DFT results

When the (001) face of trirutile Ta2ZnO6 (9.2 Å thick film) is calculated with DFT-HSE06, the electron affinity is 4.3 eV.